Calculations on a neutral Cr vacancy in Ta2CrFe3 in R-3m (24-atom cell, from the pure elements) with rMS-RPBEl (remark: doubtful: it includes the strain energy of another functional's geometry) yield a formation energy of 2.02 eV. Calculations on a (101)-oriented BaMgAsH surface in #129 (11.9 Å thick film) with r²SCAN+D3(BJ) yield an electron affinity of 3.04 eV. With AM05, we obtain for YRh<sub>2</sub>As<sub>2</sub> in #129 (remark: doubtful: it includes the strain energy of another functional's geometry) a formation energy of -0.86 eV/atom. With r²SCAN+D3(BJ), we obtain for Ti<sub>3</sub>Mo<sub>4</sub>RuN<sub>8</sub> in #8 a density of states within about 0.4 eV of the Fermi level of 0.336 states/eV per atom. Calculations on SrZn<sub>2</sub>AlSi in #107 with PET-MAD-S 1.6 (machine-learned potential) yield a volume of 19.6 Å³/atom. With PET-OMAD-S (machine-learned potential), we obtain for Sc at the Ca position in Ca<sub>4</sub>GeP in #123 (1 of 16 replaced) a substitution energy of 0.60 eV. Calculations on a (11-20)-oriented Pb<sub>2</sub>SnSeTe<sub>2</sub> surface in #156 (6.7 Å thick film) with r²SCAN yield a computed smallest direct gap of 0.976 eV. With rev-vdW-DF2, we obtain for a neutral W-on-V antisite in V2WSi6 in C222 (36-atom cell, from the pure elements) (remark: doubtful: it includes the strain energy of another functional's geometry) a formation energy of 0.72 eV. Calculations on a neutral Ge vacancy defect in Mn<sub>5</sub>FeGe<sub>3</sub> in #193 (cell size N<sub>atoms</sub> = 36) with SCAN+rVV10 yield a density of states within about 0.4 eV of the Fermi level of 0.615 states/eV per atom, a spin polarisation near the Fermi level of -39.19 %, a net spin moment of the cell of 79.13 μB and a largest spin moment on one atom of 3.644 μB. Calculations on a neutral Mo vacancy (site 4 of 4) in Mo15Co in Pm-3m (32-atom cell, Mo-rich) with GGA-PBEsol yield a formation energy of 2.72 eV. With r²SCAN, we obtain for a neutral Ti antisite on the Ir site in TiIrSi in #157 (cell size N<sub>atoms</sub> = 27) a mean outward shift of the defect site's first shell of neighbours of 0.008 Å and a largest shift of a host atom of 0.315 Å. With MS1, we obtain for a neutral Ta vacancy defect (next to 4 Ta and 4 W) in Ta<sub>3</sub>W in #123 (cell size N<sub>atoms</sub> = 32) (remark: doubtful: the average over energy may be far from the value at the Fermi level itself, and can even change the other way) a density of states within about 0.4 eV of the Fermi level of 0.983 states/eV per atom. With r²SCAN, we obtain for Sn at the P position (site 5 of 7) in Ag<sub>3</sub>P<sub>11</sub> in #8 (1 of 22 replaced) a lattice constant a of 13.26 Å, a lattice constant b of 7.625 Å, a lattice constant c of 6.711 Å, a mean distance from the doped site to its 4 nearest neighbours of 2.618 Å and a change in volume per atom of 2.168 %. Calculations on CaLa<sub>2</sub>Ag<sub>6</sub> in #191 with r²SCAN+D4+SOC yield a density of states within about 0.4 eV of the Fermi level of 0.648 states/eV per atom. With PBEsol+DMFT, we obtain for Pd substituting for In in rock-salt InP in Fm-3m (1 in 16) a largest lasting moment of a d shell in the paramagnet of 0.017 μB and a largest instantaneous moment of a d shell of 0.874 μB. With r²SCAN+rVV10, we obtain for C substituting for O in Ba2BiTaO6 in R-3 (1 in 18) a net spin moment of the cell of 2 μB and a largest spin moment on one atom of 1.282 μB.